Task: estimate the PBEsol result for Li2CdTe2 (#11) (under 1.5 GPa pressure).
Answer: volume 24 Å³/atom